Simulation summary

[PET-OMat-S (machine-learned potential)] PbSn4Te5 in No. 166: lowest optical phonon at the zone centre (negative if imaginary) = -27.21 cm⁻¹
[LDA] Zn3Al in No. 166, on the lattice of Au3Al (remark: doubtful): density of states within about 0.2 eV of the Fermi level = 0.349 states/eV per atom, mean Fermi velocity = 10.53 10⁵ m/s